Calculated properties

[r2SCAN+rVV10] a-Ti–Bi–O (28.2 at.% Ti, 6.2 at.% Bi and 65.6 at.% O) (remark: a learned potential made the glass): mass density ρ_m = 4.97 g/cm³
[r2SCAN+rVV10] amorphous Hf45Sr22Ta22Ti11 oxide (remark: a learned potential made the glass): dens. = 7.380 g/cm³, modulus of elasticity = 100.946 GPa, mean coordination of the cations = 6.276, avg. bond length = 2.186 angstrom, formation energy = -3.470 eV atom⁻¹
[r2SCAN+rVV10] amorphous Al49Y24Hf18Zr9 oxide (remark: a learned potential made the glass): mass density ρ_m = 5.15 g/cm³
[a learned potential] a-Y–Si–Mg–O (16.6 at.% Y, 14.3 at.% Si, 7.7 at.% Mg and 61.3 at.% O): dens. = 3.893 g/cm³, number of atoms per unit volume = 76.867 atoms/nm³, average cation CN = 5.368
[r2SCAN+rVV10] a-SbTeSe (atomic ratio Sb:Te:Se = 55:35:10) (remark: a learned potential made the glass): mass density ρ_m = 5.90 g/cm³
[r2SCAN+rVV10] a-Hf–Si–Zr–O–N (24.3 at.% Hf, 7.2 at.% Si, 4.7 at.% Zr, 46.6 at.% O and 17.2 at.% N) (remark: a learned potential made the glass): dens. = 7.893 g/cm³, modulus of elasticity = 153.240 GPa, mean coordination of the cations = 5.685, avg. bond length = 2.065 angstrom, formation energy = -2.981 eV atom⁻¹
[r2SCAN+rVV10] a-AsTe (atomic ratio As:Te = 45:55) (remark: a learned potential made the glass): mass density ρ_m = 5.37 g/cm³
[r2SCAN+rVV10] a-Si–Ba–Nb–O (17 at.% Si, 10.3 at.% Ba, 8.1 at.% Nb and 64.6 at.% O) (remark: a learned potential made the glass): dens. = 3.917 g/cm³, modulus of elasticity = 55.163 GPa, mean coordination of the cations = 5.395, avg. bond length = 2.197 angstrom, formation energy = -3.079 eV atom⁻¹
[DFT (r2SCAN)] amorphous Fe62Cr20B18 (remark: a learned potential made the glass): dens. = 7.134 g/cm³, CN_avg = 12.32, avg. bond length = 2.509 angstrom, formation energy = 0.134 eV atom⁻¹
[r2SCAN+rVV10] a-Hf–Sr–O (27 at.% Hf, 9.5 at.% Sr and 63.5 at.% O) (remark: a learned potential made the glass): dens. = 8.077 g/cm³, modulus of elasticity = 116.540 GPa, mean coordination of the cations = 6.388, avg. bond length = 2.234 angstrom, formation energy = -3.652 eV atom⁻¹
[r2SCAN+rVV10] a-In–Al–Zn–Sn–O (21.5 at.% In, 8.5 at.% Al, 6.5 at.% Zn, 4 at.% Sn and 59.5 at.% O) (remark: a learned potential made the glass): mass density ρ_m = 6.04 g/cm³
[r2SCAN+rVV10] a-Si5As2Te3 (remark: a learned potential made the glass): mass density ρ_m = 3.99 g/cm³